Calculated properties

Q: What does PBE0@PBE give for KLiTa2O6 (C2) (+2% biaxial strain in the (010) plane, other dimensions held)?
A: The calculated band gap is 6.78 eV.

Task: estimate the HSE06 result for Ge2Sc2Te5 (P-3m1).
Answer: calculated band gap 1.03 eV

Task: estimate the HSE06 result for a 2D sheet of HfSnS₂Se₂.
Answer: calculated band gap 0.20 eV

Task: estimate the HSE06 result for berndtite (SnS₂) (P-3m1) (under an applied pressure of 4.5 GPa).
Answer: calculated band gap 1.47 eV
When SnS2 (P-3m1) is measured, the band gap is 2.1 eV (n-type).

Task: estimate the HSE06@PBE result for Cs₂TlBiBr₆ (Fm-3m).
Answer: calculated band gap 2.25 eV

Q: What does PBE give for a 2D sheet of Al₂Se₂Te?
A: The calculated band gap is 0.00 eV.

Q: What does RPBE give for AlN (Fm-3m)?
A: The calculated band gap is 4.34 eV.
In the lab, AlN (adamantine, P63mc) shows a band gap of 6.2 eV (300 K).

Q: What does PBEsol give for CuSi2 (I4/mcm)?
A: The calculated band gap is 0.00 eV.

Task: estimate the r²SCAN0 result for SrSnTi₂O₆ (P4/mmm) (fixed SrSnZr₂O₆ cell).
Answer: calculated band gap 3.73 eV

Task: estimate the HSE06@PBE result for ordered Mg₀.₅Zn₀.₅S₀.₅Se₀.₅ (R3m).
Answer: calculated band gap 2.80 eV

Q: What does PBEsol give for Ge₂Bi₂Te₅ (Cm) (under uniaxial strain of +1.5% in the [100] direction)?
A: The calculated band gap is 0.16 eV.

Task: estimate the LDA result for SnHfS4 (P3m1).
Answer: calculated band gap 0.82 eV

Q: What does B3LYP give for Cr₂OSI₂ (Pmm2) (under an applied pressure of 1 GPa)?
A: The calculated band gap is 1.90 eV.

Q: What does vdW-DF-C09 give for Ti₆AlSiC₄ (P-6m2) (biaxially strained by -0.75% in the (0001) plane)?
A: The calculated band gap is 0.00 eV.

Q: What does HSE06@PBE give for Pb2BiTaO6 (Amm2) (-0.75% biaxial strain in the (001) plane)?
A: The calculated band gap is 2.27 eV.

Task: estimate the HSEsol result for BiSbTe₃ (P2/m) (under uniaxial strain of +2% in the [010] direction).
Answer: calculated band gap 0.35 eV

Q: What does HSE06 give for AlTaO4 (Pbcn) (+1.6% biaxial strain in the (010) plane)?
A: The calculated band gap is 4.89 eV.

Q: What does HSE06@PBE give for PbZrO₃ (Amm2) (+1.5% [010] uniaxial strain, lateral dimensions fixed)?
A: The calculated band gap is 3.64 eV.

Q: What does rev-vdW-DF2 give for CTe₃S (Cm)?
A: The calculated band gap is 0.00 eV.

Q: What does AM05 give for Ta₂O₅ (I4/mmm) (under an applied pressure of 10 GPa)?
A: The calculated band gap is 1.79 eV.
As measured, Ta2O5 (phase not stated) at ambient pressure has a band gap of 4.0 eV (approximate).

Q: What does RPBE give for K₂CuBiBr₆ (Fm-3m) (under an applied pressure of 1 GPa)?
A: The calculated band gap is 0.74 eV.

Q: What does r2SCAN give for NbMoCu₆ (P-6m2)?
A: The calculated band gap is 0.00 eV.

Task: estimate the GFN1-xTB (tight binding) result for willemite-II Si₃N₄ (biaxially strained by -1% in the (001) plane).
Answer: calculated band gap 4.58 eV
As measured, unstrained Si3N4 (amorphous) has a band gap of 5.0 eV (298 K).

Q: What does HSEsol give for MoSTe (P63mc)?
A: The calculated band gap is 0.78 eV.

Q: What does r2SCAN give for TiPtAl₂ (Fm-3m) (fixed TiNiAl₂ cell)?
A: The calculated band gap is 0.00 eV.

Q: What does TPSS give for ordered TaS₀.₅Se₁.₅ (R3m)?
A: The calculated band gap is 0.00 eV.

Task: estimate the LDA (VWN) result for ordered Hf₀.₅Ti₀.₅Si₂ (Amm2) (under uniaxial strain of -0.75% in the [100] direction).
Answer: calculated band gap 0.00 eV

Task: estimate the r2SCAN result for Ga4C3 (R-3m).
Answer: calculated band gap 0.51 eV

Q: What does PBE+D3(BJ) give for Sr₄As₂O (I4/mmm) (fixed Sr₄P₂O cell)?
A: The calculated band gap is 1.19 eV.

Task: estimate the HSE06@PBE result for Cd₃SeTe₂ (Imm2) (biaxially strained by -0.75% in the (010) plane).
Answer: calculated band gap 1.20 eV

Q: What does r2SCAN give for PbGeTi2O6 (P4/mmm) (on the lattice of PbSnTi2O6)?
A: The calculated band gap is 2.19 eV.

Task: estimate the GW (G₀W₀@PBE) result for ordered Mg₀.₅Zn₀.₅O (P3m1) (biaxially strained by +1.5% in the (0001) plane, cell otherwise fixed).
Answer: calculated band gap 3.28 eV
Measurements on Mg0.5Zn0.5O (alloy) find a band gap of 4.5 eV (film).